First-principles data

crystal & symmetry & method & result \\
\hline
LuTaSe4 & P2/c & MACE-MPA-0 (machine-learned potential) & Voigt–Reuss–Hill shear modulus 12.94 GPa; isotropic Young's modulus in the Voigt–Reuss–Hill (VRH) scheme 35.88 GPa; Poisson's ratio from the Hill-averaged bulk and shear moduli 0.387; polycrystalline longitudinal sound velocity 3.031 km/s; transverse sound velocity v$_t$ of the polycrystalline aggregate 1.302 km/s; θ$_D$ from elastic constants 151.1 K \\
Cd$_2$HgZn$_3$Se$_6$ & P3m1 & DFT-PBEsol & Voigt–Reuss–Hill shear modulus 19.80 GPa; isotropic Young's modulus in the Voigt–Reuss–Hill (VRH) scheme 53.19 GPa; elastic stiffness c11 81.74 GPa; elastic stiffness c12 44.10 GPa; elastic stiffness c13 38.97 GPa \\
ordered Sr$_{0.5}$Ca$_{1.5}$Ga & P4mm & PET-MAD-S 1.6 (machine-learned potential) & Voigt–Reuss–Hill shear modulus 17.37 GPa; isotropic Young's modulus in the Voigt–Reuss–Hill (VRH) scheme 42.09 GPa; elastic stiffness c11 52.22 GPa; elastic stiffness c12 9.75 GPa; elastic stiffness c13 17.68 GPa; elastic stiffness c33 28.92 GPa \\
TiVTa$_6$ & P4/mmm & PET-MAD-S 1.6 (machine-learned potential) & Voigt–Reuss–Hill shear modulus 40.31 GPa; isotropic Young's modulus in the Voigt–Reuss–Hill (VRH) scheme 110.2 GPa; elastic stiffness c11 197.6 GPa; elastic stiffness c12 99.44 GPa; elastic stiffness c13 120.3 GPa; elastic stiffness c33 171.2 GPa \\
Cs$_3$Ta$_2$BiO$_9$ & P$\bar{3}$m1 & DFT-PBEsol & Voigt–Reuss–Hill shear modulus 104.0 GPa; isotropic Young's modulus in the Voigt–Reuss–Hill (VRH) scheme 252.4 GPa; elastic stiffness c11 284.4 GPa; elastic stiffness c12 77.36 GPa; elastic stiffness c13 79.15 GPa \\
ordered In$_{0.5}$Ga$_{0.5}$F$_3$ & R$\bar{3}$ & DFT-PBEsol & Voigt–Reuss–Hill shear modulus 30.16 GPa; isotropic Young's modulus in the Voigt–Reuss–Hill (VRH) scheme 64.83 GPa; highest Γ-point phonon frequency of the simulation cell 611.1 cm-1; enthalpy of mixing ΔH$_{mix}$ from the R$\bar{3}$c end members GaF$_3$ and InF$_3$ -4.683 meV/atom; polycrystalline longitudinal sound velocity 3.748 km/s; transverse sound velocity v$_t$ of the polycrystalline aggregate 2.541 km/s \\
monoclinic Ta₂GaTiC₄ & P2/m, No. 10 & PET-MAD-S 1.6 (machine-learned potential) & Voigt–Reuss–Hill shear modulus 154.3 GPa; isotropic Young's modulus in the Voigt–Reuss–Hill (VRH) scheme 389.4 GPa; Poisson's ratio from the Hill-averaged bulk and shear moduli 0.262; polycrystalline longitudinal sound velocity 6.862 km/s; transverse sound velocity v$_t$ of the polycrystalline aggregate 3.897 km/s; θ$_D$ from elastic constants 584.0 K \\
In$_4$AsBi$_3$ & R3m & SevenNet-l3i5 (machine-learned potential) & Voigt–Reuss–Hill shear modulus 10.44 GPa; isotropic Young's modulus in the Voigt–Reuss–Hill (VRH) scheme 28.82 GPa; elastic stiffness c11 52.76 GPa; elastic stiffness c12 34.25 GPa; elastic stiffness c13 31.59 GPa; elastic stiffness c33 63.72 GPa \\
InGaTe & P3m1 & PET-OMAD-S (machine-learned potential) & Voigt–Reuss–Hill shear modulus 17.26 GPa; isotropic Young's modulus in the Voigt–Reuss–Hill (VRH) scheme 44.21 GPa; elastic stiffness c11 56.37 GPa; elastic stiffness c12 12.39 GPa; elastic stiffness c13 30.03 GPa; elastic stiffness c33 46.02 GPa \\
LiLa$_2$AuO$_2$Se$_2$ & P$\bar{4}$m2 & MACE-MPA-0 (machine-learned potential) & Voigt–Reuss–Hill shear modulus 20.38 GPa; isotropic Young's modulus in the Voigt–Reuss–Hill (VRH) scheme 55.61 GPa; elastic stiffness c11 134.5 GPa; elastic stiffness c12 46.71 GPa; elastic stiffness c13 48.13 GPa; elastic stiffness c33 79.51 GPa \\
ordered Si$_{0.5}$Sn$_{0.5}$ & Pnnm & DFT (r2SCAN) & Voigt–Reuss–Hill shear modulus 42.19 GPa; isotropic Young's modulus in the Voigt–Reuss–Hill (VRH) scheme 103.8 GPa; Poisson's ratio from the Hill-averaged bulk and shear moduli 0.230; calculated Vickers hardness (empirical relation) 6.371 GPa; polycrystalline longitudinal sound velocity 5.159 km/s \\
ordered Cd$_{0.25}$Hg$_{0.75}$S$_{0.75}$Te$_{0.25}$ & R3m & DFT-PBEsol & Voigt–Reuss–Hill shear modulus 14.41 GPa; isotropic Young's modulus in the Voigt–Reuss–Hill (VRH) scheme 39.69 GPa; elastic stiffness c11 75.98 GPa; elastic stiffness c12 42.75 GPa; elastic stiffness c13 40.81 GPa; elastic stiffness c33 84.40 GPa \\